Calculated properties

AM05 gives W substituting for Ta in TiTa2B4 [Immm] (1 in 10) a density of states N(E) averaged over approximately EF ± 0.4 eV of 0.217 states/eV per atom. r2SCAN gives the neutral Oᵢ defect in tetragonal Ti₉ZnIn₂ [P4/mmm] (periodic cell with 24 atoms) a density of states N(E) averaged over approximately EF ± 0.4 eV of 1.058 states/eV per atom. r2SCAN gives the Sn_Ga defect in tetragonal Sc₂Ni₄GaGe₃ [P4̄m2] (substitution level 1/4) a density of states N(E) averaged over approximately EF ± 0.4 eV of 0.579 states/eV per atom. r²SCAN+rVV10 gives the Ag_Pb defect in tetragonal PtPb₂ [I4/mcm] (substitution level 1/16) a density of states N(E) averaged over approximately EF ± 0.4 eV of 0.456 states/eV per atom.